Formula & Space group & Method & Result \\
\hline
C18H26N4O12Zn & P-1, #2 & r2SCAN+rVV10 & hole mass (at 7° from the normal to the bc plane) 10 m_e \\
Sr4AlMoO8 & Cmmm, #65 & r2SCAN+U & hole mass (along a) 24 m_e \\
SrB2S3O13 & Pnma, #62 & r2SCAN meta-GGA & hole mass (along c) 3.7 m_e; hole mass (along b) 11 m_e \\
Li5AmO5 & C2/m, #12 & r2SCAN meta-GGA & hole mass (at 15° from the normal to the bc plane) 5.3 m_e; hole mass (at 15° from c) 17 m_e; hole mass (along b) 25 m_e \\
SiSCl & P-1 & r2SCAN+rVV10 & hole mass (at 4° from a) 0.38 m_e; hole mass (at 17° from [1−1−1]) 2.0 m_e; hole mass (at 12° from [01−1]) 6.6 m_e \\
Ba5P2OSe & Cmc2_1, #36 & r2SCAN+rVV10 & hole mass (along a) 0.47 m_e; hole mass (along c) 0.84 m_e; hole mass (along b) 1.5 m_e \\
Sc2Zr8O19 & P-4m2, #115 & r2SCAN meta-GGA & hole mass (in the ab plane) 7.1 m_e; hole mass (along c) 5.5 m_e \\
DyCu3S3 & R-3 & r2SCAN meta-GGA & hole mass (in the ab plane) 0.52 m_e; hole mass (along c) 1.4 m_e \\
copper manganite & Imma, #74 & r2SCAN+U & hole mass (along c) 1.2 m_e; hole mass (along a) 4.4 m_e; hole mass (along b) 5.5 m_e \\
K2Zn6O7 & P4_2/mnm, #136 & r2SCAN meta-GGA & hole mass (along c) 0.88 m_e \\
yttrium tantalate & P2_1/c, #14 & r2SCAN meta-GGA & hole mass (along b) 2.0 m_e; hole mass (at 2° from a) 4.7 m_e; hole mass (at 2° from the normal to the ab plane) 8.8 m_e \\
Gd3AlO6 & Cmc2_1, #36 & r2SCAN meta-GGA & hole mass (along c) 0.94 m_e; hole mass (along b) 6.4 m_e; hole mass (along a) 8.1 m_e \\
Li3HfV2S6 & C2/m, #12 & r2SCAN meta-GGA & hole mass (at 16° from a) 1.7 m_e; hole mass (along b) 3.9 m_e; hole mass (at 16° from the normal to the ab plane) 4.4 m_e \\
C10H10HgI2N4 & P-1 & r2SCAN+rVV10 & hole mass (at 19° from [1−1−1]) 1.3 m_e; hole mass (at 19° from [111]) 5.3 m_e; hole mass (at 14° from b) 40 m_e \\
gamma-cadmium(II) hydroxide & - & r2SCAN meta-GGA & hole mass (at 2° from c) 1.3 m_e; hole mass (at 2° from the normal to the bc plane) 4.1 m_e; hole mass (along b) 6.3 m_e \\
Sr2GaSiP & P21/m & r2SCAN+rVV10 & hole mass (along b) 0.11 m_e; hole mass (at 5° from the normal to the ab plane) 0.76 m_e; hole mass (at 5° from a) 1.5 m_e \\
K2ZnGeS4 & I-4, #82 & r2SCAN+rVV10 & hole mass (in the ab plane) 1.4 m_e; hole mass (along c) 0.66 m_e \\
CsCmTe2 & R-3m, #166 & r2SCAN+rVV10 & hole mass (in the ab plane) 0.47 m_e; hole mass (along c) 3.5 m_e \\
Cs2Ac2USe6 & C2/m, #12 & r2SCAN+rVV10 & hole mass (along b) 3.6 m_e; hole mass (along a) 4.9 m_e \\
C12H6O4S4 & P2_1/c, #14 & r2SCAN+rVV10 & hole mass (along b) 0.81 m_e; hole mass (at 6° from the normal to the ab plane) 1.1 m_e; hole mass (at 6° from a) 11 m_e \\
scandium(III) formate & R-3c, #167 & r2SCAN+rVV10 & hole mass (in the ab plane) 3.4 m_e; hole mass (along c) 2.4 m_e \\
CoGa2TiO6 & R3 & r2SCAN+U & hole mass (in the ab plane) 5.9 m_e; hole mass (along c) 15 m_e \\
CaMnCl6 & C2, #5 & r2SCAN+U+rVV10 & hole mass (at 8° from [101]) 1.5 m_e; hole mass (at 4° from [10−1]) 13 m_e; hole mass (along b) 23 m_e \\
C9H5N3S & P-1, #2 & r2SCAN+rVV10 & hole mass (at 4° from a) 2.1 m_e; hole mass (at 20° from the normal to the ab plane) 28 m_e \\
Na2CaVO(PO4)2 & Pnma, #62 & r2SCAN+U & hole mass (along b) 11 m_e; hole mass (along a) 31 m_e \\
K4Tb3TmSe8 & R-3m, #166 & r2SCAN+rVV10 & hole mass (in the ab plane) 0.49 m_e; hole mass (along c) 2.9 m_e \\
Cs2Li2CdCl6 & C2/m & r2SCAN+rVV10 & hole mass (along c) 0.73 m_e; hole mass (along b) 5.3 m_e \\
Rb3Ca2CdF9 & P-3m1, #164 & r2SCAN meta-GGA & hole mass (in the ab plane) 7.0 m_e; hole mass (along c) 7.7 m_e \\
K2(N3)Br & P4/mbm & r2SCAN meta-GGA & hole mass (in the ab plane) 1.4 m_e \\
Mg(ClO2)2·6H2O & P4_2/nmc, #137 & r2SCAN+rVV10 & hole mass (in the ab plane) 27 m_e \\
NaZn2GaO4 & I-42m, #121 & r2SCAN meta-GGA & hole mass (in the ab plane) 2.0 m_e; hole mass (along c) 0.98 m_e \\
C4H4N4O2Zn & P2_1/c, #14 & r2SCAN+rVV10 & hole mass (along c) 1.5 m_e; hole mass (normal to the bc plane) 7.1 m_e; hole mass (along b) 7.7 m_e \\